SiO2 on Si(110), O atom (bonded to 2 Si at 1.58 to 1.66 Å with an angle of 137°; 1.6 Å from the defect's centre; 1.8 Å into the amorphous SiO2 from the interface) at a Si dangling bond (backed by two O and one Si) (charge +1; 1.0 Å into the amorphous SiO2 from the interface) in a stack
functional: hybrid DFT (HSE06)
remark: one small model of the interface
ground-state O partial charge from intrinsic atomic orbitals: -0.87 e

Si$_2$N$_2$O/Si(001), O atom (bonded to 2 Si at 1.59 to 1.62 Å with an angle of 132°; 4.7 Å into the amorphous Si2N2O from the interface) in a stack
functional: hybrid DFT (HSE06)
remark: one small model of the interface
ground-state O partial charge from intrinsic atomic orbitals: -0.91 e

HfO$_2$/SiO$_2$ on strained Si$_{0.75}$Ge$_{0.25}$(001) lattice-matched in plane to Si, O atom (bonded to 2 Si at 1.60 to 1.68 Å with an angle of 147°; 2.6 Å from the defect's centre; at the Si0.75Ge0.25/SiO2 interface at the channel's upper face) at interstitial H (charge +1; 0.9 Å into the Si0.75Ge0.25 from the Si0.75Ge0.25/SiO2 interface at the channel's upper face) in a stack
functional: hybrid DFT (HSE06)
remark: one small model of the interface; the alloy is an ordered stand-in
ground-state O partial charge from intrinsic atomic orbitals: -0.88 e

amorphous Al$_2$O$_3$/amorphous InGaZn$_4$O$_7$ heterostructure, O atom (bonded to 1 Ga at 1.88 Å, 2 Zn at 1.99 to 2.13 Å and 1 Al at 2.04 Å; 2.9 Å from the defect's centre; 2.1 Å into the amorphous InGaZn4O7 from the interface) at N on O's site with added H (charge 0; 1.7 Å into the amorphous InGaZn4O7 from the interface) in a stack
functional: hybrid DFT (HSE06)
remark: one small model of the interface; a lower structure may be missing
ground-state O partial charge from intrinsic atomic orbitals: -1.03 e

m-HfO$_2$(001) on a-SiO$_2$, O atom (bonded to 2 Hf at 1.92 to 1.93 Å with an angle of 139°; 2.3 Å from the defect's centre; 0.3 Å into the monoclinic HfO2 from the interface) at interstitial H (charge -1; 1.2 Å into the monoclinic HfO2 from the interface) in a stack
functional: hybrid DFT (HSE06)
remark: one small model of the interface
ground-state O partial charge from intrinsic atomic orbitals: -0.66 e

amorphous Al$_2$O$_3$/amorphous InGaZnO$_4$ heterostructure, O atom (bonded to 1 Si at 1.63 Å, 1 Al at 2.03 Å and 1 Ga at 2.03 Å; bonded to the added Si; 0.9 Å into the amorphous InGaZnO4 from the interface) at Si on Ga's site with added H (charge +2; 2.2 Å into the amorphous InGaZnO4 from the interface) in a stack
functional: hybrid DFT (HSE06)
remark: one small model of the interface; includes a wider rearrangement of the stack
ground-state O partial charge from intrinsic atomic orbitals: -0.86 e

Al2O3 on cation-terminated In0.5Ga0.5As(001), O atom (bonded to 3 Al at 1.76 to 1.90 Å; 4.1 Å from the defect's centre; 2.8 Å into the amorphous Al2O3 from the interface) at an O vacancy (charge 0; 5.8 Å into the amorphous Al2O3 from the interface) in a stack
functional: hybrid DFT (HSE06)
remark: one small model of the interface; the alloy is an ordered stand-in
ground-state O partial charge from intrinsic atomic orbitals: -0.91 e

amorphous HfO$_2$/amorphous Al$_2$O$_3$ heterostructure, O atom (bonded to 2 Hf at 1.93 to 1.95 Å with an angle of 149°; 5.7 Å from the defect's centre; 4.8 Å into the amorphous HfO2 from the interface) at an O vacancy (charge 0; 1.7 Å into the amorphous HfO2 from the interface) in a stack
functional: hybrid DFT (HSE06)
remark: one small model of the interface
ground-state O partial charge from intrinsic atomic orbitals: -0.72 e

Al-doped HfO$_2$/SiO$_2$ bilayer on the Si(001) substrate, O atom (bonded to 1 Si at 1.63 Å, 1 Al at 1.82 Å and 1 Hf at 2.23 Å; 0.2 Å into the amorphous HfO2 from the SiO2/HfO2 interface nearest the channel's lower face) in a stack
functional: hybrid DFT (HSE06)
remark: one small model of the interface
ground-state O partial charge from intrinsic atomic orbitals: -0.91 e

amorphous Al2O3 on β-Ga2O3(-201), O atom (bonded to 3 Al at 1.77 to 1.93 Å; 3.1 Å from the defect's centre; 3.2 Å into the amorphous Al2O3 from the interface) at an O vacancy with added F (charge +1; 0.9 Å into the amorphous Al2O3 from the interface) in a stack
functional: hybrid DFT (HSE06)
remark: one small model of the interface; the glass has partly ordered
ground-state O partial charge from intrinsic atomic orbitals: -0.88 e

amorphous HfO$_2$ film on a monolayer of WS$_2$, O atom (bonded to 1 H at 0.96 Å and 3 Hf at 2.17 to 2.61 Å; 1.4 Å into the amorphous HfO2 from the interface) in a stack
functional: HSE06 on HSE06+D3(BJ) geometries
remark: one small model of the interface
ground-state O partial charge from intrinsic atomic orbitals: -0.79 e

Al$_2$O$_3$ on indium-terminated (001) InP, O atom (bonded to 3 Al at 1.76 to 1.93 Å; 5.7 Å into the amorphous Al2O3 from the interface) in a stack
functional: hybrid DFT (HSE06)
remark: one small model of the interface
ground-state O partial charge from intrinsic atomic orbitals: -0.88 e